Simulation summary

DFT (r2SCAN) predicts that Ir-193 Mossbauer data on Hf₃Ir₂Au₃ [P-62m, #189] has an iridium isomer shift referenced to metallic iridium of 1.58 mm/s.

DFT (r2SCAN) predicts that the 193Ir Mössbauer spectrum of Sr2LaIrO6 [R-3] has an iridium isomer shift referenced to metallic iridium of -0.01 mm/s.

DFT (r2SCAN) predicts that Ir-193 Mossbauer data on Nd₄MgIr [F-43m, #216] has an iridium isomer shift referenced to metallic iridium of 2.61 mm/s.

DFT (r2SCAN) gives Ir-193 Mossbauer data on Zr₂Ir₂Ge [C2/c, #15] an iridium isomer shift referenced to metallic iridium of 1.05 mm/s.

DFT (r2SCAN) predicts that Ir-193 Mossbauer data on V₃RuIr₂ [P4/mmm, #123] has an iridium isomer shift referenced to metallic iridium of 1.24 mm/s.

DFT (r2SCAN) predicts that Ir-193 Mossbauer data on La₈Ir₃ [R-3, #148] has an iridium isomer shift referenced to metallic iridium of 3.24 mm/s.

DFT (r2SCAN) predicts that Ir-193 Mossbauer data on FeCoIr₂ [P4/mmm, #123] has an iridium isomer shift referenced to metallic iridium of 0.51 mm/s.

DFT (r2SCAN) predicts that the 193Ir Mössbauer spectrum of Fe2Ni5Ir [Pbam] has an iridium isomer shift referenced to metallic iridium of 0.72 mm/s.

DFT (r2SCAN) predicts that Ir-193 Mossbauer data on Mg₂NbIr [F-43m, #216] has an iridium isomer shift referenced to metallic iridium of 1.27 mm/s and an Ir Mössbauer ΔE_Q of 0.00 mm/s.

DFT (r2SCAN) predicts that Ir-193 Mossbauer data on Sc₅IrAl₄ [P4/mmm, #123] has an iridium isomer shift referenced to metallic iridium of 1.42 mm/s.

DFT (r2SCAN) gives Ir-193 Mossbauer data on ScIrPdIn [F-43m, #216] an iridium isomer shift referenced to metallic iridium of 0.37 mm/s and an Ir Mössbauer ΔE_Q of 0.00 mm/s.

DFT (r2SCAN) gives Ir-193 Mossbauer data on Sr₃Ir₄Si₄ [I-43m, #217] an iridium isomer shift referenced to metallic iridium of 0.32 mm/s.

DFT (r2SCAN) gives Ir-193 Mossbauer data on LaMgIr₄ [F-43m, #216] an iridium isomer shift referenced to metallic iridium of 1.04 mm/s.

r²SCAN+rVV10 gives Ir-193 Mossbauer data on IrBrCl₂ [C2/m, #12] an iridium isomer shift referenced to metallic iridium of -1.72 mm/s.

r²SCAN+rVV10 gives Ir-193 Mossbauer data on InIrBr₆ [C2, #5] an iridium isomer shift referenced to metallic iridium of -1.85 mm/s.

DFT (r2SCAN) predicts that Ir-193 Mossbauer data on LaIrC₂ [Cc, #9] has an iridium isomer shift referenced to metallic iridium of 0.46 mm/s.

DFT (r2SCAN) gives the 193Ir Mössbauer spectrum of IrInSn2 [Cmcm] an iridium isomer shift referenced to metallic iridium of -0.67 mm/s.

DFT (r2SCAN) predicts that Ir-193 Mossbauer data on ScIrZn₄ [F-43m, #216] has an iridium isomer shift referenced to metallic iridium of -1.24 mm/s and an Ir Mössbauer ΔE_Q of 0.00 mm/s.

DFT (r2SCAN) predicts that the 193Ir Mössbauer spectrum of CaIrF5 [C2/c] has an iridium isomer shift referenced to metallic iridium of -3.17 mm/s.

DFT (r2SCAN) gives Ir-193 Mossbauer data on Ni₂Ir [P-3m1, #164] an iridium isomer shift referenced to metallic iridium of 0.83 mm/s.

DFT (r2SCAN) gives Ir-193 Mossbauer data on VCoIr [P6₃/mmc, #194] an iridium isomer shift referenced to metallic iridium of 1.21 mm/s.

DFT (r2SCAN) predicts that Ir-193 Mossbauer data on BaIrGe₂ [Cmcm, #63] has an iridium isomer shift referenced to metallic iridium of 0.50 mm/s.

DFT (r2SCAN) predicts that the 193Ir Mössbauer spectrum of SrIrGa5 [P4/mmm] has an iridium isomer shift referenced to metallic iridium of 0.08 mm/s.

DFT (r2SCAN) gives the 193Ir Mössbauer spectrum of ZrIrAs [Imm2] an iridium isomer shift referenced to metallic iridium of 0.06 mm/s.